{"compound": "La2PdN2", "space_group": "I4/mmm", "method": "DFT-r2SCAN", "bulk over shear modulus": 2.21, "longitudinal sound speed [km/s]": 4.93, "transverse sound speed [km/s]": 2.62, "mean sound speed [km/s]": 2.93, "Debye temperature [K]": 333, "minimum lattice thermal conductivity [W/(m K)]": 0.83}
{"compound": "MgZr3PdPt2Al2", "space_group": "Amm2, orthorhombic", "method": "DFT-r2SCAN", "remark": "metallic, and in good metals electrons carry most of the heat", "bulk over shear modulus": 3.14, "longitudinal sound speed [km/s]": 4.89, "transverse sound speed [km/s]": 2.31, "mean sound speed [km/s]": 2.60, "Debye temperature [K]": 295, "minimum lattice thermal conductivity [W/(m K)]": 0.77}
{"compound": "SrPdInGa", "space_group": "R3m, rhombohedral", "method": "DFT-r2SCAN", "remark": "metallic, and in good metals electrons carry most of the heat", "bulk over shear modulus": 2.15, "longitudinal sound speed [km/s]": 3.78, "transverse sound speed [km/s]": 2.03, "mean sound speed [km/s]": 2.26, "Debye temperature [K]": 231, "minimum lattice thermal conductivity [W/(m K)]": 0.51}
{"compound": "AgSn4Se5", "space_group": "I4/m, tetragonal", "method": "r2SCAN+rVV10", "remark": "metallic, and in good metals electrons carry most of the heat", "bulk over shear modulus": 2.66, "longitudinal sound speed [km/s]": 3.74, "transverse sound speed [km/s]": 1.87, "mean sound speed [km/s]": 2.10, "Debye temperature [K]": 214, "minimum lattice thermal conductivity [W/(m K)]": 0.49}